Relaxed structures from a DFT study of an ordered monolayer of the sulfonic acid C10H5F17O3S (R-SO3H → RSO3* + H*, R = 1H,1H,2H,2H-perfluorodecyl, H* on a surface anion) on bare α-Al2O3(1-102)

They can include metastable forms, forms that only their symmetry keeps from distorting, and reference structures, such as a clean host or a free molecule. Many lattices were held, and may come from another functional. Learned potentials proposed many of the starting structures, and made any amorphous part.

A slab (36 Al, 20 C, 34 F, 10 H, 60 O and 2 S atoms), relaxed in rev-vdW-DF2 with the first 30 atoms held:
162
Lattice="12.5537 -6.7633 0 2.4292 4.5089 0 0 0 42" pbc="T T F"
O 10.311 -4.295 1
O 6.126 -2.041 1
O 10.781 -1.64 1
O 1.942 0.214 1
O 6.597 0.615 1
O 2.412 2.869 1
Al 9.435 -2.809 1.405
Al 12.505 -1.554 1.405
Al 5.251 -0.554 1.405
Al 8.32 0.701 1.405
Al 1.066 1.7 1.405
Al 4.136 2.955 1.405
O 11.982 -5.858 1.92
O 7.798 -3.603 1.92
O 12.742 -3.358 1.92
O 3.613 -1.349 1.92
O 8.558 -1.104 1.92
O 4.373 1.151 1.92
Al 11.253 -4.194 2.686
Al 14.532 -3.052 2.686
Al 7.069 -1.94 2.686
Al 10.348 -0.797 2.686
Al 2.884 0.315 2.686
Al 6.163 1.457 2.686
O 10.144 -2.755 3.135
O 12.16 -0.932 3.135
O 5.96 -0.501 3.135
O 7.975 1.322 3.135
O 1.775 1.754 3.135
O 3.791 3.577 3.135
O 11.84 -4.609 4.424
O 13.854 -2.789 4.423
O 7.658 -2.357 4.429
O 9.67 -0.542 4.433
O 3.481 -0.106 4.431
O 5.492 1.72 4.435
Al 13.649 -4.708 4.819
Al 9.47 -2.46 4.819
Al 12.778 -1.328 4.815
Al 5.293 -0.205 4.821
Al 8.602 0.923 4.816
Al 4.404 3.183 4.819
O 9.596 -4.165 5.537
O 11.275 -2.163 5.546
O 5.424 -1.909 5.546
O 7.102 0.093 5.549
O 1.23 0.345 5.523
O 2.91 2.348 5.528
Al 3.037 0.643 6.236
Al 6.346 1.771 6.242
Al 2.165 4.02 6.241
Al 11.396 -3.868 6.26
Al 7.224 -1.61 6.261
Al 10.544 -0.508 6.264
O 11.201 -5.793 6.594
O 13.208 -3.957 6.619
O 7.04 -3.543 6.602
O 9.029 -1.72 6.647
O 2.834 -1.282 6.626
O 4.862 0.534 6.631
O 2.351 0.942 7.908
O 6.991 1.369 7.931
O 2.741 3.639 7.934
O 10.703 -3.631 7.977
O 6.541 -1.381 8.005
O 11.123 -0.883 7.965
Al 10.522 -5.532 8.303
Al 6.389 -3.286 8.293
Al 2.09 -0.985 8.347
Al 13.813 -4.342 8.369
Al 9.633 -2.17 8.389
Al 5.458 0.079 8.361
O 12.3 -5.196 9.103
O 13.08 -2.682 9.133
O 3.956 -0.715 9.113
O 8.861 -0.434 9.119
O 4.691 1.799 9.094
O 8.082 -2.976 9.194
Al 3.083 0.986 9.635
Al 6.495 2.015 9.614
Al 11.554 -3.529 9.807
Al 10.617 -0.273 9.849
Al 7.345 -1.236 9.87
Al 2.397 4.307 9.857
O 10.521 -2.098 10.054
O 1.76 -0.194 10.074
O 6.348 0.256 10.062
O 2.205 2.468 10.079
O 10.019 -4.757 10.163
O 5.799 -2.352 10.261
H 10.228 -5.453 10.824
H 5.831 -2.805 11.153
O 11.967 -6.321 11.574
O 12.123 -3.845 11.586
O 8.087 -1.381 11.637
O 10.12 0.023 11.695
H 1.901 1.803 12.015
S 12.196 -5.089 12.412
S 8.828 -0.312 12.375
O 8.036 0.888 12.603
C 1.331 1.642 12.946
H 1.604 -0.511 12.987
F 3.997 0.544 13.143
O 11.284 -5.078 13.523
H 10.782 -2.431 13.507
H 1.436 2.53 13.587
C 1.675 0.348 13.673
C 9.199 -0.988 13.993
H 11.378 -0.816 13.981
H 8.404 -1.73 14.17
C 10.602 -1.572 14.173
C 3.097 0.433 14.196
F 5.718 2.607 14.238
H 1.004 0.181 14.532
F 5.71 -1.695 14.738
H 9.035 -0.136 14.668
C 3.497 -0.813 15.032
F 3.24 1.554 14.988
F 12.666 -3.36 15.204
F 5.542 0.359 15.518
C 10.714 -2.052 15.616
C 4.986 -0.88 15.565
F 9.872 -3.13 15.804
F 12.91 -1.293 15.977
C 12.158 -2.423 16.072
F 2.632 -0.863 16.098
F 10.299 -1.06 16.488
F 6.881 -3.004 16.808
C 5.119 -1.416 17.036
F 7.449 -0.867 16.985
F 1.239 1.921 17.214
F 6.76 1.991 17.185
F 2.158 3.938 17.152
C 6.582 -1.823 17.43
C 12.336 -2.977 17.527
F 11.419 -3.951 17.78
C 13.766 -3.595 17.769
F 4.694 -0.435 17.886
F 12.138 -1.948 18.405
F 9.092 -2.447 18.609
F 3.825 2.47 18.74
C 6.782 -1.998 18.98
F 7.765 -4.168 19.083
C 14.134 -3.702 19.292
F 2.431 0.833 19.314
C 8.03 -2.86 19.359
F 5.675 -2.593 19.51
F 6.922 -0.757 19.532
C 2.804 2.119 19.58
F 14.423 -2.45 19.749
F 13.051 -4.185 19.968
F 5.599 1.539 20.612
C 8.457 -2.777 20.86
F 9.442 -3.677 21.076
F 4.203 -0.083 21.125
C 3.329 2.168 21.054
F 8.923 -1.548 21.169
C 4.525 1.207 21.361
F 3.758 3.429 21.35
F 7.412 -3.068 21.668
F 2.304 1.838 21.892
F 4.851 1.337 22.667

A slab (36 Al, 20 C, 34 F, 10 H, 60 O and 2 S atoms), relaxed in rev-vdW-DF2 with the first 30 atoms held:
162
Lattice="-5.94 9.0178 0 -6.6137 -2.2544 0 0 0 42" pbc="T T F"
O -4.201 0.615 1
O -2.243 2.468 1
O -8.386 2.869 1
O -6.427 4.723 1
O -10.612 6.977 1
O -5.957 7.378 1
Al -5.548 -0.554 1.405
Al -2.478 0.701 1.405
Al -6.662 2.955 1.405
Al -3.119 3.955 1.405
Al -10.847 5.209 1.405
Al -7.303 6.209 1.405
O -7.185 -1.349 1.92
O -6.425 1.151 1.92
O -4.756 3.16 1.92
O -8.941 5.415 1.92
O -3.996 5.66 1.92
O -8.181 7.914 1.92
Al -7.914 0.315 2.686
Al -4.635 1.457 2.686
Al -8.82 3.712 2.686
Al -5.485 4.824 2.686
Al -9.669 7.078 2.686
Al -6.391 8.221 2.686
O -4.839 -0.501 3.135
O -2.823 1.323 3.135
O -9.023 1.754 3.135
O -7.008 3.577 3.135
O -11.192 5.831 3.135
O -6.594 6.263 3.135
O -7.321 -0.106 4.428
O -5.31 1.725 4.429
O -9.496 3.973 4.429
O -4.894 4.409 4.433
O -9.084 6.658 4.429
O -7.063 8.48 4.428
Al -5.511 -0.2 4.82
Al -2.202 0.923 4.821
Al -6.391 3.185 4.82
Al -3.078 4.305 4.823
Al -10.573 5.432 4.815
Al -7.269 6.566 4.813
O -3.704 0.087 5.529
O -7.884 2.35 5.532
O -2.952 2.596 5.531
O -7.139 4.861 5.536
O -5.458 6.865 5.552
O -11.323 7.105 5.552
Al -7.753 0.643 6.247
Al -4.452 1.768 6.239
Al -5.325 5.146 6.248
Al -8.629 4.011 6.251
Al -9.535 7.411 6.253
Al -6.195 8.528 6.27
O -5.937 0.533 6.614
O -1.343 0.959 6.619
O -5.538 3.232 6.63
O -3.514 5.053 6.636
O -9.71 5.477 6.616
O -7.719 7.316 6.611
O -8.402 0.925 7.93
O -3.834 1.335 7.906
O -8.041 3.637 7.949
O -6.014 5.474 7.934
O -4.251 -1.384 7.987
O -5.619 8.09 8.022
Al -2.021 1.281 8.349
Al -10.376 5.735 8.321
Al -7.157 6.886 8.296
Al -5.334 0.097 8.359
Al -9.46 2.369 8.379
Al -6.259 3.46 8.366
O -6.833 -0.725 9.068
O -6.068 1.786 9.12
O -4.387 3.791 9.105
O -1.873 -0.497 9.158
O -10.283 4.067 9.163
O -8.582 6.062 9.165
Al -5.215 5.403 9.611
Al -4.218 1.977 9.666
Al -7.654 0.958 9.829
Al -6.08 8.879 9.812
Al -8.388 4.256 9.884
Al -9.371 7.764 9.854
O -2.483 2.036 10.04
O -4.432 0.189 10.069
O -8.613 2.456 10.089
O -6.601 4.328 10.074
O -10.852 6.525 10.128
O -6.053 6.954 10.262
H -10.657 5.86 10.822
H -6.487 6.708 11.128
O -6.969 0.597 11.53
O -0.471 0.364 11.605
O -9.019 4.906 11.641
O -8.926 7.358 11.748
H -2.581 3.671 12.104
H -2.862 1.113 12.248
F -4.951 2.604 12.348
S -7.184 -0.603 12.381
S -8.457 6.088 12.389
O -7.014 6.065 12.555
C -2.268 1.693 12.966
C -2.742 3.143 13.061
C -4.221 3.265 13.33
F -4.579 4.599 13.259
O -6.305 -0.576 13.518
H -11.078 5.098 13.582
H -8.815 1.44 13.845
H -11.068 6.874 13.815
H -2.238 1.18 13.939
C -9.113 5.959 14.035
F -6.989 3 14.246
C -10.632 5.924 14.16
H -8.629 5.044 14.413
H -8.676 6.821 14.563
F -4.631 1.352 14.688
C -4.665 2.719 14.725
F -6.684 8.191 15.024
C -6.065 3.166 15.244
F -6.003 4.495 15.546
F -3.735 3.154 15.638
C -11.005 5.711 15.624
F -4.365 6.62 15.94
C -5.792 8.526 16.019
F -6.373 -1.388 16.086
F -7.28 1.287 16.111
F -10.09 6.334 16.449
C -6.554 2.367 16.524
F -8.356 3.897 16.696
F -2.408 0.259 16.974
F -5.475 1.926 17.229
F -6.914 6.773 17.196
C -6.368 8.011 17.385
C -7.44 3.241 17.474
C -1.536 -0.068 17.98
F -9.25 1.773 17.991
F -6.635 4.147 18.098
F -5.352 7.917 18.29
F -0.944 1.069 18.444
C -8.218 2.447 18.578
F -9.2 7.437 18.639
F -9.333 4.493 19.147
C -2.354 -0.708 19.158
F -3.595 1.341 19.201
F -7.371 1.543 19.151
C -8.793 3.371 19.71
F -4.413 4.741 19.883
F -5.331 -0.518 19.955
C -3.115 0.362 20.025
F -7.44 7.622 19.972
F -7.775 3.737 20.54
C -3.286 4.963 20.591
C -4.322 -0.229 20.826
F -2.231 0.919 20.902
F -2.839 3.788 21.094
F -5.224 1.926 21.38
F -9.864 7.639 21.448
F -10.194 3.538 21.616
C -4.918 0.722 21.916
F -6.05 0.165 22.402
F -4.054 0.901 22.937

A slab (24 Al, 10 C, 17 F, 5 H, 39 O and 1 S atoms), relaxed in rev-vdW-DF2 with the first 20 atoms held:
96
Lattice="-1.7554 6.7633 0 -6.6137 -2.2544 0 0 0 42" pbc="T T F"
O -4.201 0.615 1
O -2.243 2.468 1
O -6.427 4.723 1
O -1.772 5.124 1
Al -5.548 -0.554 1.405
Al -2.478 0.701 1.405
Al -6.663 2.955 1.405
Al -3.119 3.955 1.405
O -0.571 0.906 1.92
O -6.425 1.151 1.92
O -4.756 3.16 1.92
O -3.996 5.66 1.92
Al -4.635 1.457 2.686
Al -1.3 2.569 2.686
Al -5.485 4.824 2.686
Al -2.206 5.966 2.686
O -4.839 -0.501 3.135
O -2.823 1.323 3.135
O -7.008 3.577 3.135
O -2.41 4.008 3.135
O -5.312 1.718 4.431
O -0.706 2.151 4.427
O -4.896 4.405 4.429
O -2.88 6.229 4.429
Al -5.507 -0.207 4.82
Al -2.204 0.922 4.819
Al -6.389 3.187 4.817
Al -3.083 4.312 4.82
O -3.702 0.088 5.542
O -2.954 2.598 5.523
O -1.271 4.609 5.537
O -7.133 4.856 5.546
Al -4.451 1.763 6.233
Al -1.145 2.898 6.23
Al -5.334 5.152 6.27
Al -2.012 6.275 6.266
O -5.947 0.538 6.635
O -1.343 0.974 6.612
O -5.527 3.225 6.617
O -3.519 5.049 6.628
O -3.849 1.365 7.915
O -1.825 3.182 7.91
O -4.259 -1.368 8.002
O -8.023 3.645 7.967
Al -2.032 1.245 8.331
Al -6.224 3.5 8.324
Al -5.345 0.096 8.375
Al -2.914 4.641 8.368
O -6.844 -0.704 9.148
O -1.907 -0.455 9.065
O -6.103 1.827 9.159
O -4.452 3.801 9.159
Al -4.208 2.006 9.667
Al -1.105 3.223 9.664
Al -5.17 5.538 9.826
Al -1.936 6.538 9.863
O -4.452 0.227 10.057
O -2.472 2.059 10.063
O -1.986 4.704 10.066
O -6.691 4.342 10.236
H -6.509 3.734 10.982
O -0.743 0.125 11.635
O -4.461 5.381 11.556
H -2.749 1.609 12.149
H -4.618 -0.148 12.18
F -5.04 2.491 12.151
S -1.841 -0.522 12.433
C -2.869 0.859 12.946
F -6.571 1.057 12.876
C -4.32 0.399 13.086
C -5.307 1.535 13.157
O -3.14 5.527 13.588
F -6.9 3.871 13.71
H -2.422 1.226 13.883
H -4.47 -0.248 13.959
C -5.336 2.288 14.532
F -4.253 3.113 14.592
C -6.65 3.084 14.808
F -7.644 2.173 14.96
F -6.708 -1.365 15.482
F -5.207 1.34 15.517
F -5.775 5.067 15.79
C -6.61 4.02 16.07
C -8.011 4.595 16.497
F -2.272 5.824 16.682
F -6.097 3.322 17.127
F -0.939 2.816 17.202
C -6.238 -1.332 17.829
F -5.184 -0.466 17.823
F -2.028 0.975 17.791
C -0.937 1.754 18.056
F -7.84 4.566 18.875
C -1.107 2.322 19.503
F -2.174 3.153 19.515
F -6.623 0.766 19.872
F -1.322 1.333 20.395

A slab (24 Al, 10 C, 17 F, 5 H, 39 O and 1 S atoms), relaxed in rev-vdW-DF2 with the first 20 atoms held:
96
Lattice="-1.7554 6.7633 0 -6.6137 -2.2544 0 0 0 42" pbc="T T F"
O -4.201 0.615 1
O -2.243 2.468 1
O -6.427 4.723 1
O -1.772 5.124 1
Al -5.548 -0.554 1.405
Al -2.478 0.701 1.405
Al -6.663 2.955 1.405
Al -3.119 3.955 1.405
O -0.571 0.906 1.92
O -6.425 1.151 1.92
O -4.756 3.16 1.92
O -3.996 5.66 1.92
Al -4.635 1.457 2.686
Al -1.3 2.569 2.686
Al -5.485 4.824 2.686
Al -2.206 5.966 2.686
O -4.839 -0.501 3.135
O -2.823 1.323 3.135
O -7.008 3.577 3.135
O -2.41 4.008 3.135
O -5.307 1.724 4.427
O -0.713 2.147 4.426
O -4.894 4.404 4.436
O -2.881 6.228 4.428
Al -5.512 -0.204 4.813
Al -2.202 0.921 4.818
Al -6.391 3.181 4.821
Al -3.078 4.314 4.823
O -3.702 0.096 5.538
O -2.954 2.6 5.541
O -1.273 4.602 5.53
O -7.135 4.854 5.541
Al -4.438 1.767 6.248
Al -1.167 2.896 6.244
Al -5.318 5.147 6.25
Al -2.017 6.27 6.26
O -5.959 0.553 6.586
O -1.342 0.968 6.627
O -5.531 3.22 6.642
O -3.507 5.049 6.635
O -4.254 -1.292 7.931
O -1.776 3.165 7.949
O -8.029 3.611 7.949
O -3.854 1.308 7.971
Al -5.415 0.11 8.261
Al -1.981 1.244 8.384
Al -6.258 3.465 8.372
Al -2.826 4.637 8.388
O -6.799 -0.734 9.132
O -4.377 3.808 9.082
O -1.904 -0.468 9.172
O -6.028 1.748 9.168
Al -5.215 5.421 9.617
Al -4.197 2.073 9.665
Al -1.041 3.187 9.873
Al -1.77 6.517 9.928
O -2.477 2.036 10.058
O -6.58 4.315 10.067
O -1.97 4.697 10.114
O -4.337 0.184 10.279
H -5.081 0.016 10.901
O -6.893 0.503 11.599
O -0.452 0.298 11.691
F -4.864 2.681 11.697
H -2.813 1.065 12.038
H -2.667 3.676 12.259
S -0.597 1.562 12.472
C -2.332 1.589 12.872
F -5.049 5.084 12.932
C -4.438 2.803 13.06
C -2.935 2.978 13.074
F -6.628 3.6 13.398
C -5.339 3.932 13.631
O -6.443 -0.671 13.685
F -4.848 1.648 13.658
H -2.395 0.99 13.785
H -2.609 3.42 14.027
F -3.419 5.74 14.939
F -3.779 -0.283 15.095
C -5.166 4.164 15.21
C -4.632 5.58 15.572
F -4.297 3.226 15.707
F -6.365 3.989 15.821
F -2.156 1.374 16.31
C -2.655 -0.858 17.088
F -0.502 0.176 17.174
C -1.826 0.475 17.289
F -3.877 -0.73 17.681
F -3.734 4.89 17.694
F -0.909 3.163 18.011
C -2.074 1.168 18.668
F -3.306 1.751 18.651
C -1.032 2.279 19.028
F -6.436 -0.511 19.295
F -2.035 0.224 19.654
F -1.464 2.937 20.126

A slab (24 Al, 10 C, 17 F, 5 H, 39 O and 1 S atoms), relaxed in rev-vdW-DF2 with the first 20 atoms held:
96
Lattice="-1.7554 6.7633 0 -6.6137 -2.2544 0 0 0 42" pbc="T T F"
O -4.201 0.615 1
O -2.243 2.468 1
O -6.427 4.723 1
O -1.772 5.124 1
Al -5.548 -0.554 1.405
Al -2.478 0.701 1.405
Al -6.663 2.955 1.405
Al -3.119 3.955 1.405
O -0.571 0.906 1.92
O -6.425 1.151 1.92
O -4.756 3.16 1.92
O -3.996 5.66 1.92
Al -4.635 1.457 2.686
Al -1.3 2.569 2.686
Al -5.485 4.824 2.686
Al -2.206 5.966 2.686
O -4.839 -0.501 3.135
O -2.823 1.323 3.135
O -7.008 3.577 3.135
O -2.41 4.008 3.135
O -5.308 1.718 4.43
O -0.71 2.148 4.432
O -4.895 4.405 4.429
O -2.882 6.233 4.427
Al -5.504 -0.197 4.818
Al -2.211 0.925 4.821
Al -6.383 3.18 4.819
Al -3.085 4.305 4.818
O -3.702 0.098 5.548
O -2.957 2.595 5.542
O -1.272 4.601 5.522
O -7.132 4.859 5.538
Al -1.146 2.891 6.231
Al -2.018 6.277 6.228
Al -4.442 1.764 6.273
Al -5.335 5.155 6.267
O -5.946 0.545 6.621
O -1.346 0.968 6.634
O -5.527 3.224 6.631
O -3.516 5.052 6.61
O -1.814 3.174 7.912
O -8.017 3.608 7.905
O -4.22 -1.309 7.971
O -3.865 1.332 8.008
Al -5.331 0.12 8.329
Al -2.915 4.626 8.328
Al -2.048 1.229 8.377
Al -6.199 3.497 8.371
O -1.89 -0.464 9.142
O -4.397 3.793 9.072
O -6.795 -0.706 9.153
O -6.058 1.759 9.167
Al -1.08 3.228 9.653
Al -1.768 6.492 9.652
Al -5.165 5.368 9.85
Al -4.195 2.116 9.854
O -2.413 2.046 10.071
O -6.665 4.311 10.063
O -1.989 4.709 10.055
O -4.377 0.191 10.235
H -4.956 0.005 11.003
O -4.689 2.623 11.588
O -4.604 5.109 11.624
H -2.266 4.166 11.999
S -4.502 3.848 12.438
F -6.77 0.342 12.471
H -2.477 1.735 12.895
C -2.799 3.896 12.926
C -2.288 2.602 13.55
O -5.357 3.826 13.586
H -2.738 4.741 13.628
C -0.786 2.753 13.723
F -4.516 -0.248 13.998
F -0.197 0.497 14.106
F -7.088 1.757 14.153
H -2.755 2.418 14.53
C -6.754 -0.526 14.706
C -5.275 -0.229 15.135
F -4.206 5.852 15.391
F -5.192 1.02 15.682
F -0.908 1.696 15.841
F -6.733 4.262 15.874
C -4.713 -1.219 16.227
C -3.178 -1.026 16.543
F -2.1 4.443 16.467
F -4.454 3.395 16.738
F -3.063 0.142 17.239
F -5.378 -0.954 17.396
C -4.29 4.582 17.388
C -2.748 4.758 17.629
F -2.457 6.047 17.957
F -2.537 2.564 18.592
F -4.929 4.52 18.594
F -7.422 1.661 18.702
C -2.157 3.849 18.758
F -2.56 4.275 19.974
